{"formula": "indium phosphide", "sg": "F-43m", "case": "antiphase domain boundary on (110), after in-plane rigid-body translation from the ideal structure, 3% compressive strain normal to the plane, including work against the constant stress", "xc": "PBEsol on r²SCAN geometries", "remark": "not checked against measurements", "planar fault energy [mJ/m²]": 386}
{"formula": "silicon carbide", "sg": "P63mc", "case": "stacking fault with Zhdanov notation (4,3) on (0001), 6H stacking, Zhdanov indices ordered towards the Si-face side", "xc": "DFT (r2SCAN)", "remark": "not checked against measurements", "planar fault energy [mJ/m²]": 0.6}
{"formula": "rhenium", "sg": "P63/mmc", "case": "(10-12) coherent twin boundary", "xc": "DFT (r2SCAN)", "remark": "not checked against measurements", "planar fault energy [mJ/m²]": 677}
{"formula": "aluminum nitride", "sg": "P63mc", "case": "(0001) I2 intrinsic stacking fault, at an electron carrier density ne of 2×10^20 cm^-3", "xc": "LDA on r²SCAN geometries", "remark": "not checked against measurements", "planar fault energy [mJ/m²]": 118}